crystal, symmetry, case, theory, remark, maximum local spin moment [μB], lab value
Eu2CdSi3, Fddd, -, PBE+U, -, 6.750, -
Rb2LiFeF6, P-3m1, -, AM05, -, 4.108, -
BaFe2NbO6, R3, -, HSE, -, 4.101, -
Y2CoSiGe, C2/m, -, GGA-PBE, -, 0.000, -
MnSe, P63/mmc, +1.5% biaxial strain in the (10-10) plane, rSCAN, -, 4.110, -
NiO, R-3m, -, PW91, -, 1.359, "ordered moment = 1.8 μB (NaCl type, rhombohedrally distorted, for Ni)"
VMnFe4, P-6m2, "(0001) biaxial strain, ε_∥ = +3%, ε_⊥ = 0", WC, doubtful, 3.263, -
CrGeTe3, -, isolated sheet, LDA, -, 3.423, -